Simulation summary

DFT-LDA run on ordered Cs1.5Rb0.5PdTe1.5Se0.5 (P1) (remark: doubtful: it includes the strain energy of another functional's geometry) finished: E_form = -0.83 eV/atom
HSE06 hybrid DFT run on V6In2N (Fm-3m) finished: E_form = -0.27 eV/atom
optB88-vdW run on ordered Mg0.5Hg0.25Zn0.25Se (P-4m2) finished: E_form = -0.95 eV/atom
DFT (PBEsol) run on K2HfBr6 (potassium hexabromohafnate) (C2/m) finished: E_form = -1.75 eV/atom
SevenNet-0 (machine-learned potential) run on ordered ScGa0.5Al0.5 (Pmma) (remark: doubtful: it relaxed to a cell whose proportions differ from the given one's by over 8%) finished: E_form = -0.57 eV/atom
MACE-MPA-0 (machine-learned potential) run on Cr2Ir5Au intermetallic (I4/mmm) finished: E_form = -0.01 eV/atom
r2SCAN meta-GGA run on Nb2Ge (niobium germanide) (P-62m) finished: E_form = -0.40 eV/atom
LAK run on TiNiSb (titanium nickel antimonide) (P4/nmm) finished: E_form = -0.34 eV/atom